With PBEsol, we obtain for ordered W0.5Mo0.5 in Cmme (at 12 GPa) a lowest optical phonon at the zone centre (negative if imaginary) of 110.4 cm⁻¹. With PET-MAD-S 1.6 (machine-learned potential), we obtain for GeSi8C3 in Cm a lowest optical phonon at the zone centre (negative if imaginary) of 68.84 cm⁻¹. Calculations on LiBiO3 in R-3c with MACE-MPA-0 (machine-learned potential) yield a lowest optical phonon at the zone centre (negative if imaginary) of -132.2 cm⁻¹. With MACE-MPA-0 (machine-learned potential), we obtain for α-Sc (at 6 GPa) a lowest optical phonon at the zone centre (negative if imaginary) of 156.8 cm⁻¹. Calculations on ordered In0.5Ga0.5P0.5As0.5 in R3m (+1% biaxial strain in the (0001) plane, other dimensions held) with PBEsol yield a lowest optical phonon at the zone centre (negative if imaginary) of 54.14 cm⁻¹. Calculations on diamond (C) (-1.5% uniaxial strain along [110], other dimensions held) with r²SCAN+D3(BJ) yield a lowest optical phonon at the zone centre (negative if imaginary) of 1332 cm⁻¹, a mean electronic relative permittivity of 5.748 and a long-wavelength refractive index (mean over directions) of 2.398. Experimentally, unstrained C (diamond, Fd-3m) has an electronic permittivity of 5.5 (300 K) and a refractive index of 2.42 (average index). With MACE-MPA-0 (machine-learned potential), we obtain for ZrTiMoN3 in P3m1 a lowest optical phonon at the zone centre (negative if imaginary) of 101.3 cm⁻¹. With PET-MAD-S 1.6 (machine-learned potential), we obtain for TaMoW2 in Pmmm a lowest optical phonon at the zone centre (negative if imaginary) of 121.0 cm⁻¹. Calculations on 9R-BaGeO3 in R-3m with rigid-ion Morse (force field) yield a lowest optical phonon at the zone centre (negative if imaginary) of 86.34 cm⁻¹. Calculations on SrEuMg4Sb4 in P2/m with PBEsol yield a lowest optical phonon at the zone centre (negative if imaginary) of 64.41 cm⁻¹. With SevenNet-0+D3(BJ) (machine-learned potential), we obtain for Li2V4O11 in C2/m a lowest optical phonon at the zone centre (negative if imaginary) of 32.66 cm⁻¹. With SevenNet-l3i5 (machine-learned potential), we obtain for HfTaNbC3 in I4mm a lowest optical phonon at the zone centre (negative if imaginary) of 108.4 cm⁻¹. Calculations on MnFePtNi9 in P4mm with PET-OMat-S (machine-learned potential) yield a lowest optical phonon at the zone centre (negative if imaginary) of 92.18 cm⁻¹. With LDA, we obtain for Ge5Si in P-3m1 (-1% biaxial strain in the (0001) plane) (remark: doubtful: differences from other cells or methods may come from unequal k-meshes, smearings or other settings) a lowest optical phonon at the zone centre (negative if imaginary) of 42.85 cm⁻¹. With PBE, we obtain for InAlPAs in Pmm2 (at 0.5 GPa) a lowest optical phonon at the zone centre (negative if imaginary) of 79.22 cm⁻¹. Calculations on In2PSb in P3m1 (+1.5% uniaxial strain along [0001], other dimensions held) with LDA yield a lowest optical phonon at the zone centre (negative if imaginary) of 37.67 cm⁻¹. Calculations on NiAl in P2_13 (on the lattice of PtAl) with PET-OMAD-S (machine-learned potential) yield a lowest optical phonon at the zone centre (negative if imaginary) of 115.5 cm⁻¹. Calculations on HfNiSi in F-43m with SevenNet-l3i5 (machine-learned potential) yield a lowest optical phonon at the zone centre (negative if imaginary) of 211.3 cm⁻¹. With LDA, we obtain for chalcopyrite CuGaSe2 in I-42d (-1.6% biaxial strain in the (001) plane) a lowest optical phonon at the zone centre (negative if imaginary) of 67.76 cm⁻¹. Calculations on β-MoSi2 in P6_422 with r2SCAN yield a lowest optical phonon at the zone centre (negative if imaginary) of 198.7 cm⁻¹. With PET-OMat-S+D3(BJ) (machine-learned potential), we obtain for GeSSe in P3m1 a lowest optical phonon at the zone centre (negative if imaginary) of 136.2 cm⁻¹. With PBEsol, we obtain for NiAs-type NiTe in P6_3/mmc (-1.5% biaxial strain in the (0001) plane) a lowest optical phonon at the zone centre (negative if imaginary) of 116.2 cm⁻¹. Calculations on NiSn3P4 in I-42m with MACE-MPA-0 (machine-learned potential) yield a lowest optical phonon at the zone centre (negative if imaginary) of 64.24 cm⁻¹. Calculations on Ru5Ir in R32 with MACE-MPA-0 (machine-learned potential) yield a lowest optical phonon at the zone centre (negative if imaginary) of 140.2 cm⁻¹.